Simulation summary

the transition state of the gas-phase oxidative addition Ru(C6H6) + PH3 → RuH(C6H6)(PH2) (singlet path) was studied in ωB97X-D3(BJ), where its absolute frequency of the imaginary mode equals 176 cm-1 and its Hirshfeld fragment charge (first reactant) equals 0.03 e.
Within LAK on r2SCAN geometries, rutile GeO2 (P42/mnm) doped with Hf on 4.17% of the Ge sites (1.5×10²¹ cm⁻³) (neutral dopants arranged periodically, fixed undoped r2SCAN cell, without spin-orbit interaction) (remark: not checked against measurements) is found to have a number of free carriers per dopant atom in the host bands of 0.00.
A Sc–W defect pair (Sc(Hf)–W(Hf)) in monoclinic hafnia [P21/c, monoclinic] (charge -1, spin 1, about C1 symmetry, nucleus: Sc with 7 O at 2.07 to 2.35 Å, part of the defect, 3.25 Å from the atom with the most spin) was studied in PBEsol on HSE06 geometries (remark: not checked against measurements), where its C_Q(⁴⁵Sc) equals -9.73 MHz.
gaseous Cr(CO)5(SMe2)⁻ (in loosely held pieces, anion of: pentacarbonyl(dimethyl sulfide)chromium) was studied in ωB97M-V//ωB97X-D3(BJ), where its GS spin multiplicity equals 2.
Within DFT-r2SCAN, B4Ta3 [Immm, orthorhombic] (remark: not checked against measurements) is found to have a (ρ₀λ)_a, constant mean free path of 8.86 ×10⁻¹⁶ Ω m², a resistivity–mean free path product for transport along b, constant-λ approximation of 11.0 ×10⁻¹⁶ Ω m², a ρ₀λ product along c (constant mean free path approximation) of 12.7 ×10⁻¹⁶ Ω m² and a ρλ averaged over directions at constant λ of 10.6 ×10⁻¹⁶ Ω m².
Dissolved Sb in WC [P-6m2] (rich limits set by the pure elements or spontaneous vacancies, ignoring other compounds) was studied in PBEsol on r2SCAN geometries (remark: not checked against measurements), where its activation energy for interstitial diffusion at equilibrium under W-rich conditions, referenced to the most stable site equals 10.97 eV and its activation energy for interstitial diffusion at equilibrium under C-rich conditions, referenced to the most stable site equals 11.46 eV.
Within DFT-r2SCAN, an O atom (bonded to 3 In and 1 Zn; 3.50 Å from the defect) at interstitial H (charge -1; as H on metal; nearest metals In at 1.8 Å, In at 2.8 Å, Zn at 2.9 Å, Ga at 3.2 Å and In at 3.2 Å) in non-crystalline In–Ga–Zn oxide with [In]:[Ga]:[Zn] = 10:1:1 (remark: not checked against measurements; a learned potential made the glass; usually not the lowest form at this charge; includes a lasting rearrangement of the glass; without the cell's charged background, about 0.2 eV higher per unit of positive charge; with the core hole its sign may differ) is found to have an initial-state O 1s core-level binding energy shift relative to the O average in the defect-free film of 0.32 eV and an O 1s BE shift (initial state only, same atom, defective minus pristine) of 0.23 eV.
Within DFT-HSE06, a Si–vacancy defect pair (Si(As)–V(Ga)) in gallium arsenide (most stable geometry for each charge state) (remark: the pair may not be bound) is found to have a lowest of the three principal elastic dipole components, charge -3, Fermi level pinned to the VBM (positive = lattice dilation) of -9.9 eV, a middle eigenvalue of the elastic dipole tensor, charge state -3, E_F at the valence band maximum (positive for lattice expansion) of -3.9 eV and a largest elastic dipole eigenvalue at charge -3, Fermi energy at the valence-band maximum (positive if the lattice expands) of -3.9 eV.
Within ωB97M-V//r2SCAN+rVV10, the etch step (*Cl)2(*PH)GaCl → the surface without it + GaCl3(g) (GaCl3 leaving; once the site has reacted with 3 HCl) on (110)-oriented GaP with a clean surface (simulation cell with a 1.25 nm² cross-section parallel to the surface) (remark: not checked against measurements) is found to have a ΔE_rxn (to separated products) of 1.80 eV.
A Ge–Si defect pair (Ge(Si)–Si(N)) in beta-silicon nitride [P63/m, hexagonal] (charge +2, spin 1/2, on the N site with 3 Si at a mean 1.74 Å, about Cs symmetry, nucleus: Si with 4 N at 1.73 to 1.74 Å, 4.81 Å from the atom with the most spin, mean of 2 alike) was studied in r2SCAN on HSE06 geometries (remark: the isotropic part lacks core polarization), where its ²⁹Si isotropic hyperfine coupling constant equals -16.3 MHz and its axial component b of the ²⁹Si hyperfine tensor (A∥ = a + 2b) equals -1.40 MHz.
Within ωB97M-V//ωB97X-D3(BJ), gaseous Co(EtCp)(OH)⁺ (singlet, cation of: (ethylcyclopentadienyl)(hydroxo)cobalt) (remark: the triplet is spin-contaminated, so the true gap may differ much; a ground state's spin is unsure) is found to have an E_el(S = 1) − E_el(S = 0) of 0.13 eV.
the reaction CO2* → CO* + O* on Ir(211) precovered with 9.1 CO per nm² (1.09 nm² of surface per periodic cell) was studied in r2SCAN+rVV10//rev-vdW-DF2 (remark: the same calculation in rev-vdW-DF2 missed its lab check on clean surfaces' barriers; it binds differently on the clean surface), where its change in transition-state energy from the clean surface, with both energies relative to the gas equals 1.04 eV.
Within r2SCAN on HSE06 geometries, a C–Nb defect pair (C(O)–Nb(Zr)) in m-zirconium dioxide (charge -2, spin 1/2, on the O site with 4 Zr at a mean 2.21 Å, about C1 symmetry, nucleus: Nb with 1 C at 2.02 Å and 6 O at 2.10 to 2.33 Å, part of the defect and with the most spin) (remark: transition-metal guests' couplings missed their lab check; much of the isotropic part may be the PAW potential's error; the PAW potential put a test molecule's isotropic part far off; the orbital term is left out, and may be large; in a test radical the isotropic part was over 25% off the all-electron value) is found to have an A_iso(⁹³Nb) of -292 MHz.
The reaction Zn(C2H5)2(g) + NH2* → NH(ZnC2H5)* + C2H6(g) (exchange with a surface group; the two bonds swap partners) at a surface Al atom on otherwise clean AlN(10-10) (a neighbouring N bears H, 1.23 nm² cell) was studied in r2SCAN+rVV10 (remark: the saddle covers only a later part of the step), where its change in outward dipole moment per cell from the initial surface to the transition state equals 0.17 e Å.
Bi adatom at a close-packed W(110) step was studied in transition-state theory on PBEsol with r2SCAN+rVV10's prefactor (remark: the same calculation in r2SCAN+rVV10 missed its lab check on barriers), where its hopping rate per path for step descent at 25 °C equals 0.16 s⁻¹, its hopping rate per path for step descent at 100 °C equals 62 s⁻¹, its hopping rate per path for step descent at 250 °C equals 56000 s⁻¹ and its hopping rate per path for step descent at 400 °C equals 2.4e+06 s⁻¹.
a single Ru atom adsorbed on the Pt(111) surface at a biaxial tensile strain of 3% was studied in transition-state theory on r2SCAN+rVV10 with PBEsol's prefactor (remark: not checked against measurements; the slab's magnetism may be an artefact), where its adatom hop rate per path along the easy diffusion direction at 25 °C equals 160000 s⁻¹, its adatom hop rate per path along the easy diffusion direction at 100 °C equals 4.9e+06 s⁻¹, its adatom hop rate per path along the easy diffusion direction at 250 °C equals 2.5e+08 s⁻¹ and its adatom hop rate per path along the easy diffusion direction at 400 °C equals 2.2e+09 s⁻¹.
Ag on Nb's site in B-Nb2O5 [C2/c] was studied in DD-RSH-CAM (remark: less sure for a partly filled d or f shell; an unsure finite-size correction), where its charge-state transition level (5+/6+) referenced to the VBM equals 1.75 eV and its charge-state transition level (5+/6+) under the CBM equals 3.06 eV.
One impact of a neutral 25 eV Ar atom on bare (100) face of Ge with tilted dimers in p(2×2) periodicity (straight down the normal, aimed 1.00 Å off the Ge atom sitting 1.6 Å below the top and 1.57 Å off the Ge atom sitting 3.0 Å below the top, slab at 0 K, depth measured downward from the host's highest atom, negative above) was studied in r2SCAN molecular dynamics (remark: one trajectory, not a mean), where its slab kinetic energy at 1.2 fs equals 0.00 eV, its slab kinetic energy at 7.1 fs equals 0.00 eV, its slab kinetic energy at 13 fs equals 0.00 eV, its slab kinetic energy at 19 fs equals 0.01 eV, its slab kinetic energy at 25.4 fs equals 0.21 eV and its slab kinetic energy at 32.9 fs equals 2.62 eV.
substitutional Ag at the Ti site 5.1 Å below the Si/Ti-terminated TiSi(210) surface (lattice parameters b < c < a) was studied in r2SCAN+rVV10 on rescaled rev-vdW-DF2 geometries (remark: the same calculation in rev-vdW-DF2 missed its lab check on pure metals), where its formation energy of substitutional Ag on the Ti site (referenced to the elemental solids) equals 3.55 eV.
One impact of a neutral 25 eV Cl atom on monolayer of MoS2 (incident along the normal, on a line that passes 1.44 Å from S at the top and 1.89 Å from S at the top, slab at 0 K) was studied in r2SCAN molecular dynamics (remark: the total energy wasn't well conserved; one trajectory, not a mean), where its max. recoil energy (target S atoms) equals 4.36 eV and its max. recoil energy (target Mo atoms) equals 2.28 eV.
Within HSE06 on r2SCAN geometries, an O atom (bonded to 1 In, 2 Ga and 1 Zn; to 1 In, 1 Ga and 1 Zn without the defect; 3.70 Å from the defect) at an O vacancy holding one H (charge -1; as H on metal; the missing O was bonded to 2 Ga and 2 Zn; nearest metals Ga at 1.8 Å, Zn at 2.2 Å, Ga at 2.4 Å, Zn at 3.3 Å and Ga at 3.6 Å) in amorphous In-Ga-Zn oxide (In:Ga:Zn = 1:3:2) (remark: such values missed their lab check; a learned potential made the glass; metals trap two of the electrons, and in HSE06 such forms are almost never as stable as charge +1) is found to have a ¹⁷O quadrupolar coupling constant C_Q of 3.12 MHz.
A Hg atom occupying a Sn lattice site (Hg(Sn)) in cassiterite (tin dioxide) (spin state with total moment 1 μB for defect charge +1 and 2 μB for defect charge 0) was studied in DFT-r2SCAN (remark: one charge would lose its carrier to a band; such energies were too low in their lab check), where its vertical optical emission energy, conduction band to defect, charge +1 before capture equals 1.04 eV and its vertical excitation energy from the VBM to the defect level, initial charge state +1 equals 0.74 eV.
Within DFT-PBEsol, S-segregated Ru(0001)/TiN(001) coincidence interface (solute coverage 1 atom per 1.01 nm², 16:11 coincidence cell, 4.3° rotation, TiN strained 3.1% and -0.2%) (remark: not checked against measurements; an idealized interface, with no sites tried inside the TiN) is found to have an E_seg at the most favorable segregation site, relative to a substitutional site in bulk Ru (negative if bound) of -2.45 eV.
Zr diffusion by exchange with a vacancy in titanium diboride [P6/mmm, hexagonal] (replacing titanium, with a titanium-site vacancy as its partner) was studied in PBEsol on r2SCAN geometries (remark: not checked against measurements; activation energies built on it missed their lab check), where its activation energy for migration within the (001) plane equals 6.46 eV, its E_m (3D), upper bound equals 11.01 eV and its peak energy of the highest impurity–vacancy exchange step, measured from the most strongly bound impurity–vacancy pair equals 6.46 eV.